DFT results

Q: What does DFT-PBE give for Mg2OsH6 in Fm-3m?
A: The total magnetic moment per atom is 0.00 μB per atom.

Task: estimate the DFT (r2SCAN) result for CoBe5 in F-43m (remark: the magnetic order is undecided).
Answer: total magnetic moment per atom 0.02 μB per atom

Q: What does DFT (r2SCAN) give for Th2NbN3 in Immm?
A: The total magnetic moment per atom is 0.00 μB per atom.

Q: What does DFT (r2SCAN) give for BiGa₃Ni₂ in R3̄m?
A: The total magnetic moment per atom is 0.00 μB per atom.